Simulation summary

Q: What does MACE-MPA-0 (machine-learned potential) give for V2SeS (space group C2/m)?
A: The formation enthalpy is -0.69 eV per atom.

Task: estimate the PET-OMat-S (machine-learned potential) result for Ga3AlP4 (space group Pmm2).
Answer: cell volume per atom 20.9 Å3/atom

Task: estimate the PBE result for FeCoHfSi2 (space group Pbcm).
Answer: maximum site-projected spin moment 0.000 μ_B

Task: estimate the PET-MAD-S 1.6 (machine-learned potential) result for Pt3PdGeSi3 (space group Pm) (ε_biax = +0.8% in the (001) plane).
Answer: strain energy 1.312 meV atom⁻¹ and mean in-plane stress σ∥ (positive = tensile) 1.761 GPa